First-principles data

## AgSbTe (C2/m)
r2SCAN+rVV10 results
DOS at the Fermi level (SOC included): 0.34 per eV per atom

## Au3In3Sb (R-3)
r2SCAN results
DOS at the Fermi level (SOC included): 0.36 per eV per atom

## W2CoRh (P4/mmm)
r2SCAN results
DOS at the Fermi level (SOC included): 0.46 per eV per atom
cohesive energy E_c including the spin-orbit interaction: 6.26 eV atom⁻¹

## Sr2ZrPd3Sb4 (P-4m2)
r2SCAN results
DOS at the Fermi level (SOC included): 0.41 per eV per atom

## Sc4ZrPt5 (P4/mmm)
r2SCAN results
DOS at the Fermi level (SOC included): 0.66 per eV per atom
cohesive energy E_c including the spin-orbit interaction: 5.95 eV atom⁻¹

## Ta3Al2N (P4_132)
r2SCAN results
DOS at the Fermi level (SOC included): 0.25 per eV per atom
cohesive energy E_c including the spin-orbit interaction: 6.48 eV atom⁻¹

## Co4Pt5 (I4/mmm)
r2SCAN results
DOS at the Fermi level (SOC included): 0.65 per eV per atom
cohesive energy E_c including the spin-orbit interaction: 5.01 eV atom⁻¹

## ScHfAg6 (Pmm2)
r2SCAN results
DOS at the Fermi level (SOC included): 0.45 per eV per atom

## IrPd5 (P-6m2)
r2SCAN results
DOS at the Fermi level (SOC included): 1.41 per eV per atom

## HfNi8 (I4/mmm)
r2SCAN results
DOS at the Fermi level (SOC included): 0.92 per eV per atom
cohesive energy E_c including the spin-orbit interaction: 4.88 eV atom⁻¹

## Pt3In5Sn (C2/c)
r2SCAN results
DOS at the Fermi level (SOC included): 0.35 per eV per atom

## Hf2ZnGa (P4/mmm)
r2SCAN results
DOS at the Fermi level (SOC included): 0.63 per eV per atom

## Ca3YPt8 (R3m)
r2SCAN results
DOS at the Fermi level (SOC included): 0.89 per eV per atom
cohesive energy E_c including the spin-orbit interaction: 5.33 eV atom⁻¹

## Y6ScTe8 (Fm-3m)
r2SCAN+rVV10 results
DOS at the Fermi level (SOC included): 0.46 per eV per atom

## Ba2CuAuO4 (P4/mmm)
r2SCAN results
DOS at the Fermi level (SOC included): 0.45 per eV per atom

## MnPtGa (P-6m2)
r2SCAN results
DOS at the Fermi level (SOC included): 0.37 per eV per atom